DFT results

a vacancy of oxygen at the 180-degree domain wall on (010) in polar orthorhombic (Pca21) HfO2 (with the tetragonal pattern kept and the polar layers in register, at -2% biaxial strain across the polar axis, charge +2, defect at (0.25, 0.75, 0.25) of the non-polar parent's cell, 3-fold O site, one defect per 52 Å² of wall, wall moving with oxygen staying in its cation tetrahedron) was studied in r²SCAN+rVV10 (remark: not checked against measurements; the periodic cell distorts the wall's potential step; the wall slides freely from some places; uncorrected for its images' field, which can attract the wall), where its largest overall uphill energy for the domain wall to get past the defect, easier of the two directions equals 0.971 eV and its maximum cumulative energy rise as the domain wall passes the defect, harder direction equals 1.011 eV.

Within PBEsol on r²SCAN+rVV10 geometries, a complex of one Hf-site Al dopant and one O vacancy at the (011)-oriented head-to-tail 90° domain wall of polar orthorhombic HfO2 (Pca21) (a twin that exchanges b and c, by the operation (a,c,b), charge +1, defect at (0.5, 0, 0.5) and (0.25, -0.25, 0.75) of the non-polar parent's cell, 3-fold O site, one defect per 74 Å² of wall, wall moving with oxygen staying in its cation tetrahedron) (remark: not checked against measurements; the periodic cell distorts the wall's potential step; the wall slides freely from some places; only estimated from the clean wall's barrier; uncorrected for its images' field, which can attract the wall) is found to have a largest overall uphill energy for the domain wall to get past the defect, easier of the two directions of 0.514 eV and a maximum cumulative energy rise as the domain wall passes the defect, harder direction of 1.408 eV.

N in place of O at the 180° domain wall on (010) in polar orthorhombic (Pca21) Hf0.5Zr0.5O2 (with the tetragonal pattern kept and the polar layers in register, cations ordered in planes that alternate along c, at -1% biaxial strain across the polar axis, charge -1, defect at (0.25, 0.75, 0.25) of the non-polar parent's cell, 3-fold O site, one defect per 53 Å² of wall, wall moving with oxygen staying in its cation tetrahedron) was studied in HSE06 on r²SCAN+rVV10 geometries (remark: not checked against measurements; the wall slides freely from some places; uncorrected for its images' field, which can attract the wall), where its largest overall uphill energy for the domain wall to get past the defect, easier of the two directions equals 0.464 eV and its maximum cumulative energy rise as the domain wall passes the defect, harder direction equals 0.494 eV.